Ba$_2$F$_2$BrI (space group #99) by HSE06 -> lattice constant a 4.547 angstrom, cell length c 8.156 angstrom
VMnRuZn (space group F-43m), Al substituting for Zn, 1 in 8 by PET-OMat-S (machine-learned potential) -> ΔE$_{sub}$ -1.13 eV
TaMoReS$_6$, sheet by HSEsol -> E$_{vac}$ − E$_{CBM}$ 4.50 eV
PdAl (space group P213), Ga substituting for Al, 1 in 16 by r2SCAN -> lattice constant a 4.867 angstrom, average nearest-neighbor distance at the 7-coordinate dopant site 2.618 angstrom, change in cell volume per atom 0.122 %